Computed values

crystal & space group & method & volume [Å3/atom] \\
\hline
AgSrSeF & P4/nmm & r2SCAN & 20.2 \\
kiddcreekite WSnCu$_6$S$_8$ & - & r2SCAN & 19.7 \\